Simulation summary

We ran r2SCAN+rVV10 on a short-circuited Al(001)/PbZr0.5Ti0.5O3(001)/Al(001) capacitor with a tetragonal P4mm film (17 cation planes thick, ending in (Zr,Ti)O2, ordered alloy, fcc Al strained to fit the film, abrupt single-domain model, planes counted from the interface that the polarization points away from) (remark: not checked against measurements) and found that its PDOS of cation plane 1 at the Fermi level is 0.15 per eV per cation, its PDOS of cation plane 2 at the Fermi level is 0.0088 per eV per cation, its PDOS of cation plane 3 at the Fermi level is 0.21 per eV per cation, its PDOS of cation plane 4 at the Fermi level is 0.0025 per eV per cation, its PDOS of cation plane 5 at the Fermi level is 0.072 per eV per cation and its PDOS of cation plane 6 at the Fermi level is 0.00028 per eV per cation.
When a wurtzite-phase Al0.67Sc0.33N(0001) layer between two platinum (111) contacts held at the same potential (8 cation planes thick, ordered alloy with zigzag chains of the rarer cation, fcc Pt strained to fit the film, abrupt single-domain model, with Si in place of all the outermost cations at its top interface, polarized toward the top interface, planes counted from the interface that the polarization points away from) is calculated with r2SCAN+rVV10 (remark: not checked against measurements; an electrode reconstructed), the PDOS of cation plane 1 at the Fermi level is 0.022 per eV per cation, the PDOS of cation plane 2 at the Fermi level is 0.0037 per eV per cation, the PDOS of cation plane 3 at the Fermi level is 0.00040 per eV per cation, the PDOS of cation plane 4 at the Fermi level is 9.1e-05 per eV per cation, the PDOS of cation plane 5 at the Fermi level is 9.2e-05 per eV per cation and the PDOS of cation plane 6 at the Fermi level is 0.00054 per eV per cation.
When a wurtzite-type ZnO(0001) capacitor with Nb-terminated NbN(111) electrodes at zero bias (8 cation planes thick, rock-salt NbN strained to fit the film, single domain, planes counted from the interface that the polarization points away from) is calculated with r2SCAN+rVV10 (remark: not checked against measurements; an interface reacted), the PDOS of cation plane 1 at the Fermi level is 0.019 per eV per cation, the PDOS of cation plane 2 at the Fermi level is 0.0062 per eV per cation, the PDOS of cation plane 3 at the Fermi level is 0.0036 per eV per cation, the PDOS of cation plane 4 at the Fermi level is 0.0019 per eV per cation, the PDOS of cation plane 5 at the Fermi level is 0.0013 per eV per cation and the PDOS of cation plane 6 at the Fermi level is 0.0079 per eV per cation.
We ran r2SCAN+rVV10 on a short-circuited MIM structure (insulator: wurtzite AlN(0001), electrodes: MoSi2(110)) (8 cation planes thick, tetragonal MoSi2 strained to fit the film, abrupt single-domain model, planes counted from the interface that the polarization points away from) (remark: not checked against measurements; an electrode reconstructed) and found that its PDOS of cation plane 1 at the Fermi level is 0.0039 per eV per cation, its PDOS of cation plane 2 at the Fermi level is 0.00032 per eV per cation, its PDOS of cation plane 3 at the Fermi level is 4.2e-05 per eV per cation, its PDOS of cation plane 4 at the Fermi level is 1e-05 per eV per cation, its PDOS of cation plane 5 at the Fermi level is 4.3e-05 per eV per cation and its PDOS of cation plane 6 at the Fermi level is 0.00060 per eV per cation.